DFT results

- monoclinic HfO2 (P21/c), Al on Hf's site next to Ta on Hf's site, in its lowest form at each charge: DFT (r2SCAN) (remark: the pair may not be bound; its two charges lie on unlike sites or axes; not checked against measurements) double acceptor level (-2/-1) above Ev 4.56 eV, pressure derivative of the (-1/-2) level position above the valence-band maximum 25 meV/GPa, pressure dependence of the (-1/-2) level depth below EC, d(EC − ET)/dP -19 meV/GPa
- beta-Si3N4 (P63/m, No. 176), vacancy-hydrogen pair (V_{Si}–H_{i}), N↑ − N↓ equivalent to 0 μB at q = -1 and 1 μB at q = -2, higher-lying local minimum at q = -1: DD-r2SCAN (remark: a lower electronic state was found; one charge is never the lowest (negative U)) double acceptor level (-2/-1) above Ev 0.79 eV, double acceptor level (-2/-1) below Ec 6.16 eV